Compound & Space group & Case & Method & Remark & Result \\
\hline
gas-phase dissociation MoO2(Me-amd)2⁻ (rearranged) → MoO(Me-amd)2⁻ + O & - & Me-amd: N,N'-dimethylacetamidinato & ωB97M-V//ωB97X-D3(BJ) & not checked against measurements & dissociation energy at 0 K 6.42 eV \\
otherwise H-covered Si(110) & - & band of the wag of SiH2 bonded to Cl and Ge (one mode per cell) at the reacting site before the step SiH2Cl* → SiH* + HCl(g) (at two bonded surface atoms (Ge-SiH2Cl and Ge-H)), 1.3 nm² cell & rev-vdW-DF2 & - & harmonic wavenumber 769 cm-1 \\
free-standing TiO2(100) (α-PbO2-type parent phase, Pbcn, No. 60, thickness of 4 cation layers) & - & indexing cell: 4.5 × 5.5 × 4.9 Å, adsorbates: none & HSE06 on r2SCAN+rVV10 geometries & not checked against measurements; the k-mesh can miss a band edge & electron affinity (from the bulk band edge, mean of both faces) 4.73 eV \\
wurtzite AlN & P6_3mc & H in an interstitial position, defect charge +1, concentration 1e20 cm⁻³, carrier-phonon scattering not included & HSE06 (partly with r2SCAN force constants) + T-matrix and Boltzmann transport & the same calculation in r2SCAN missed its lab check on dopants that give free carriers; the defect's scattering is probably a little low; rough, as an atom is too loosely held to be harmonic & mean phonon-defect scattering rate from the force-constant change alone (2 THz) 8.2 ns⁻¹; mean phonon-defect scattering rate from the force-constant change alone (3 THz) 130 ns⁻¹; mean phonon-defect scattering rate from the force-constant change alone (4 THz) 390 ns⁻¹; mean phonon-defect scattering rate from the force-constant change alone (6 THz) 91 ns⁻¹; mean phonon-defect scattering rate from the force-constant change alone (8 THz) 100 ns⁻¹; mean phonon-defect scattering rate from the force-constant change alone (12 THz) 130 ns⁻¹ \\
aqueous reaction of [WOF5]⁻ with H2O to give [WOF5(OH)]²⁻ and H⁺ & - & - & r2SCAN-D4/SMD//B3LYP-D4 with no outer waters and a literature proton hydration energy & the same calculation in ωB97M-V/SMD missed its lab check; the method's mean absolute error on like measurements is 4.0 log units & pKa at 25 °C 12.1 \\
2H-Se2W & - & substitutional Ge on the Se site & DD-RSH-CAM & - & highest stable charge 0.00 e; lowest stable charge -2 e \\
amorphous gallium zinc oxide with an atomic Ga:Zn ratio of 1:1 & - & Ga atom (bonded to 4 O at 1.80 to 1.87 Å), pristine, quenched model 1 & r²SCAN & such values missed their lab check; a learned potential made the glass & quadrupole coupling C_Q of ⁷¹Ga 16.5 MHz; field-gradient asymmetry η 0.71 \\
amorphous SiO2 slab bearing 4.1 OH per square nanometer of surface & - & band of the Si-O stretch of O bonded to Hf and Si (mixed with the motion of the slab's own bonds; one mode per cell) at the reacting site before the step O-H* + O-HfCl3* → (O)2HfCl2* + HCl (earlier: HfCl4 binds at O-H and loses Cl as HCl), 1.5 nm² per periodic cell & GGA-PBEsol & not checked against measurements; one small patch, and a learned potential made the glass; rough, from few k-points & infrared intensity (per cell, summed over both in-plane directions) 510 km/mol \\